{"formula": "MgCdZn2Se4", "sg": "Cm, No. 8", "case": "(010) surface, 4.1-Å-thick slab", "xc": "PET-OMat-S (machine-learned potential)", "γ_surf [J/m2]": 0.3}
{"formula": "zincblende BP", "case": "(110) surface, 9.6-Å-thick slab", "xc": "DFT-PBEsol", "γ_surf [J/m2]": 2.2}
{"formula": "Ni4CuAl3", "sg": "P4/mmm, No. 123", "case": "(110) surface, 6.1-Å-thick slab", "xc": "PET-OMat-S (machine-learned potential)", "γ_surf [J/m2]": 1.6}
{"formula": "IrPd5", "sg": "P-6m2", "case": "(11-20) surface, 4.1 Å film", "xc": "vdW-DF3-opt2", "remark": "doubtful: it includes the strain energy of another functional's geometry", "γ_surf [J/m2]": 2.1}
{"formula": "fcc Ir", "sg": "Fm-3m", "case": "(311) surface, 3.5 Å film", "xc": "HSE03", "remark": "doubtful: it includes the strain energy of another functional's geometry", "γ_surf [J/m2]": 3.1}
{"formula": "Ir4Pt5", "sg": "I4/mmm, No. 139", "case": "(100) surface, 8.2-Å-thick slab", "xc": "DFT-HSE06", "remark": "doubtful: it includes the strain energy of another functional's geometry", "γ_surf [J/m2]": 2.3}
{"formula": "ScAgSe2", "sg": "P2_12_12_1, No. 19", "case": "(001) surface, 19.6-Å-thick slab", "xc": "PET-OMat-S+D3(BJ) (machine-learned potential)", "γ_surf [J/m2]": 0.7}
{"formula": "TaNb2Mn3", "sg": "P4/mmm, No. 123", "case": "(110) surface, 6.4-Å-thick slab", "xc": "AM05", "remark": "doubtful: it includes the strain energy of another functional's geometry", "γ_surf [J/m2]": 3.3}